Simulation summary

## 3C-SiC [F-43m], O at the C position next to the H interstitial, 3C polytype, charge +1, C2v symmetry, local vibrational mode: the highest of 3
r2SCAN meta-GGA results
H→D isotope shift of the defect's harmonic vibrational frequency: -518.6 1/cm
ratio of harmonic wavenumbers before and after replacing the H atom in the defect with deuterium: 1.390